Computed values

At the DFT (r2SCAN) level, K₃O(NO₂) (I4cm) shows an electron DOS effective mass of 16 mₑ, an electron effective density of states (Nc) at 300 K of 1.5e+21 cm⁻³, an E_CB2 − E_CB1 of 0.00 eV, an effective mass of a hole (m*h) of 2.1 mₑ, a hole DOS effective mass of 3.7 mₑ and an effective density of states at the valence band edge at 300 K of 1.8e+20 cm⁻³.
According to r2SCAN+U shifted to the HSE06 gap, Mg(VO)₄(PO₄)₄ (P1) has a refractive index (589 nm, 32° from c) of 1.83, a real part of the refractive index at 589 nm with the electric field 5° off the a axis of 1.99 and a refractive index for 589 nm light polarised at an angle of 54° to the b-axis of 2.12.
At the DFT (r2SCAN) level, SrMnCuAs₂ (I4̄m2) shows an imaginary part of the interband dielectric function at 0.5 eV of 17, an imaginary part of the interband dielectric function at 0.75 eV of 17, an imaginary part of the interband dielectric function at 1 eV of 9.6, an imaginary part of the interband dielectric function at 1.25 eV of 6.9, an imaginary part of the interband dielectric function at 1.5 eV of 6.7 and an imaginary part of the interband dielectric function at 2 eV of 6.1.
According to r2SCAN+rVV10 shifted to the HSE06 gap, HgAuF₅ (P1̄) has a refractive index (589 nm, 55° from c) of 1.71, a refractive index (589 nm, 39° from c) of 1.89 and a real part of the refractive index at 589 nm with the electric field 31° off the a axis of 2.04.
According to r2SCAN+rVV10, BaPt₂As (I4̄2d) has a minimum platinum–arsenic bond distance d_min of 2.41 angstrom and a minimum barium–platinum bond distance d_min of 3.44 angstrom.
According to DFT (r2SCAN), LaCu₂GaAl (I4̄m2) has a reflectance (λ = 450 nm) of 52 %, a reflectance (λ = 550 nm) of 55 %, a reflectance (λ = 633 nm) of 54 % and a reflectance (λ = 650 nm) of 54 %.
According to r2SCAN+rVV10, C18H12N2S2 (C2) has an electron band mass of 4.30 mₑ.
According to r2SCAN+U, Cr₃Sb(PO₄)₄ (Pm) has a me* along a of 3.1 mₑ and an electron effective mass along [010] of 3.8 mₑ.